orthorhombic Zn3Te2O (space group Cmc21) was studied in HSE06, where its calculated bandgap equals 1.46 eV.